DFT results

SrYIn2 (space group P4/mmm) by r2SCAN => CIELAB lightness 83, CIELAB a* (+ red, − green) -2, b* 2, metric chroma C*ab 3
CoCl2·4H2O (space group P21/c) by r2SCAN+U+rVV10 shifted to the HSE06 gap => long-wavelength refractive index 1.63, high-frequency dielectric constant ε∞ 2.67, refractive index at 589 nm 1.65, optical anisotropy Δn in the long-wavelength limit 0.051, optical birefringence at 589 nm 0.055, Abbe number (νd) 54
WRh3Pt (space group P-1) by r2SCAN => electric field gradient Vzz at W 7.66 ×10²¹ V/m², EFG asymmetry parameter η at the W site 0.28
Cs3Sb2(NO3)3F6 (space group C2/c) by HSE06 => calculated direct gap Eg^dir 4.70 eV, bandgap calculated with spin–orbit coupling (SOC) 4.68 eV, calculated direct band gap with SOC 4.70 eV
Ho2ReC2 (space group Pnma) by r2SCAN => CIELAB lightness 71, CIELAB a* (+ red, − green) 2, b* -1, metric chroma C*ab 2
RhCu5Au4 (space group P4/mmm) by r2SCAN => magnetization M 0.00 μB per atom
Ca3Pt4As4 (space group Pmmm) by r2SCAN => bulk elastic modulus 99 GPa
CaCoRhB2 (space group I-4m2) by r2SCAN => shear modulus 73.9 GPa, E 178 GPa, lateral contraction ratio ν 0.21, crystal density 5.47 g/cm3, hydrostatic bulk modulus 90.9 GPa, universal anisotropy index A^U 1.4
La2NiCu3Sb4 (space group P-4m2) by r2SCAN => density of states at the Fermi level with spin-orbit coupling 0.24 per eV per atom
NaAsO3NH3 (space group P63) by r2SCAN => effective mass of electrons 0.50 m0
Pt5SnGe (space group P4/mmm) by r2SCAN => second-order elastic constant C11 292 GPa, second-order elastic constant C12 189 GPa, second-order elastic constant C13 167 GPa, second-order elastic constant C33 296 GPa, second-order elastic constant C44 74.8 GPa, second-order elastic constant C66 104 GPa
Ra2HOAt (space group C2/m) by r2SCAN+rVV10 shifted to the HSE06 gap => long-wavelength refractive index 2.00, high-frequency dielectric constant ε∞ 4.01, refractive index at 589 nm 2.07, optical anisotropy Δn in the long-wavelength limit 0.034, optical birefringence at 589 nm 0.041, Abbe number (νd) 20
SrMnP2O7 (space group P21/c) by r2SCAN+U => mean Sr Bader volume 17.0 Å3, mean Mn Bader volume 11.1 Å3, mean P Bader volume 2.8 Å3, mean O Bader volume 15.8 Å3
TaWSi (space group Pnma) by r2SCAN => electric field gradient Vzz at Ta 7.32 ×10²¹ V/m², EFG asymmetry parameter η at the Ta site 0.16, Ta NQCC (absolute value) 561 MHz, highest zero-field quadrupole resonance frequency of the Ta nuclei 120 MHz, electric field gradient Vzz at W -15.7 ×10²¹ V/m², EFG asymmetry parameter η at the W site 0.33
CoIr2 (space group Immm) by r2SCAN => ρλ product along the least favorable axis 6.55 ×10⁻¹⁶ Ω m², spin polarization of the current -16 %
BiSb7 (space group Pm) by r2SCAN+rVV10 => electron occupation of the 6s subshell per bismuth atom 1.9, Bi 6s-band center vs. EF (occupied states) -11.30 eV, electron occupation of the 6p subshell per bismuth atom 3.0, Bi 6p-band center vs. EF (occupied states) -3.37 eV, electron occupation of the 5s subshell per antimony atom 1.8, Sb 5s-band center vs. EF (occupied states) -9.48 eV